At the HSE level, the V_{N}–Ge_{Al} center in wurtzite AlN (charge -3, spin 1/2, about Cs symmetry, nucleus: N with 3 Al at 1.79 to 1.81 Å, 2.72 Å from the atom with the most spin, mean of 2 alike) shows a ¹⁴N A-tensor eigenvalue of smallest magnitude of 18.7 MHz, a ¹⁴N principal hyperfine coupling constant (middle by magnitude) of 18.8 MHz, an A(¹⁴N) principal value (largest in magnitude) of 32.5 MHz and a core-polarization contribution to the ¹⁴N isotropic hyperfine coupling constant of -4.29 MHz.
According to HSE, B on N's site next to Mg on B's site in h-BN [P63/mmc] (at the measured lattice, charge 0, spin 1/2, about C1 symmetry, nucleus: N with 3 B at 1.42 to 1.47 Å, 2.72 Å from the atom with the most spin) has a ¹⁴N A-tensor eigenvalue of smallest magnitude of -0.54 MHz, a ¹⁴N principal hyperfine coupling constant (middle by magnitude) of -1.03 MHz, an A(¹⁴N) principal value (largest in magnitude) of 4.42 MHz and a core-polarization contribution to the ¹⁴N isotropic hyperfine coupling constant of -1.73 MHz.
At the HSE level, the N_{O}–N_{O} center in rock-salt MgO (charge +2, spin 1, about D2h symmetry, nucleus: N with 1 N at 1.30 Å and 4 Mg at 2.03 to 2.32 Å, part of the defect and with the most spin, mean of 2 alike) shows a ¹⁴N A-tensor eigenvalue of smallest magnitude of -12.6 MHz, a ¹⁴N principal hyperfine coupling constant (middle by magnitude) of 22.0 MHz, an A(¹⁴N) principal value (largest in magnitude) of 22.4 MHz and a core-polarization contribution to the ¹⁴N isotropic hyperfine coupling constant of -22.4 MHz.
At the HSE level, the V_{Al}–N_{O} center in theta-Al2O3 (charge -2, spin 1, on the Al site with 4 O at a mean 1.77 Å and the O site with 3 Al at a mean 1.83 Å, about Cs symmetry, nucleus: N with 2 Al at 1.93 Å, part of the defect and with the most spin) shows a ¹⁴N A-tensor eigenvalue of smallest magnitude of -15.9 MHz, a ¹⁴N principal hyperfine coupling constant (middle by magnitude) of 46.5 MHz, an A(¹⁴N) principal value (largest in magnitude) of 49.3 MHz and a core-polarization contribution to the ¹⁴N isotropic hyperfine coupling constant of -41.9 MHz.
At the HSE level, the V_{In}–N_{O} center in bixbyite In2O3 [Ia-3] (charge 0, spin 1, on the In site with 6 O at a mean 2.19 Å, about C1 symmetry, nucleus: N with 1 O at 1.24 Å and 2 In at 2.50 to 2.54 Å, part of the defect and with the most spin) shows a ¹⁴N A-tensor eigenvalue of smallest magnitude of -11.1 MHz, a ¹⁴N principal hyperfine coupling constant (middle by magnitude) of 35.4 MHz, an A(¹⁴N) principal value (largest in magnitude) of 41.7 MHz and a core-polarization contribution to the ¹⁴N isotropic hyperfine coupling constant of -31.7 MHz.
At the HSE level, Au on Ga's site in wurtzite GaN [P63mc] (charge -1, spin 1/2, about C3v symmetry, nucleus: N with 3 Ga at 1.88 to 1.90 Å and 1 Au at 2.22 Å, 2.22 Å from the atom with the most spin, mean of 3 alike) shows a ¹⁴N A-tensor eigenvalue of smallest magnitude of 0.23 MHz, a ¹⁴N principal hyperfine coupling constant (middle by magnitude) of 0.25 MHz, an A(¹⁴N) principal value (largest in magnitude) of 9.74 MHz and a core-polarization contribution to the ¹⁴N isotropic hyperfine coupling constant of -2.93 MHz.
At the HSE level, the N_{O}–F_{O} center in zircon (O4SiZr) (charge +1, spin 1/2, about Cs symmetry, nucleus: N with 1 Si at 1.74 Å and 2 Zr at 2.22 to 2.30 Å, part of the defect and with the most spin) shows a ¹⁴N A-tensor eigenvalue of smallest magnitude of -14.9 MHz, a ¹⁴N principal hyperfine coupling constant (middle by magnitude) of -16.7 MHz, an A(¹⁴N) principal value (largest in magnitude) of 101 MHz and a core-polarization contribution to the ¹⁴N isotropic hyperfine coupling constant of -39.0 MHz.
According to HSE, Al on Si's site next to B on Si's site in beta-Si3N4 [P63/m] (charge -1, spin 1/2, about Cs symmetry, nucleus: N with 1 B at 1.63 Å, 1 Si at 1.78 Å and 1 Al at 1.90 Å, with the most spin) has a ¹⁴N A-tensor eigenvalue of smallest magnitude of -8.13 MHz, a ¹⁴N principal hyperfine coupling constant (middle by magnitude) of -8.31 MHz, an A(¹⁴N) principal value (largest in magnitude) of 105 MHz and a core-polarization contribution to the ¹⁴N isotropic hyperfine coupling constant of -37.8 MHz.